First-principles data

## Zr$_{4}$GaC$_{2}$S (P-6m2, hexagonal)
r²SCAN results
V$_{zz}$(S): 2.87 ×10²¹ V/m²
S quadrupolar asymmetry parameter η$_{Q}$: 0.00
magnitude of e²qQ/h at the S site: 4.82 MHz
position of the highest-frequency peak in the sulfur NQR spectrum: 2.41 MHz